Simulation summary

CaN₃W [C2/m] by r²SCAN → energy given off on taking up solid Cu 0.00 eV per Cu atom, mass that the first step takes up as Cu 0.0 %
Al₂Ga₂La [I4/mmm], species: Cu by r²SCAN → energy given off on taking up solid Cu 0.66 eV per Cu atom, mass that the first step takes up as Cu 6.4 %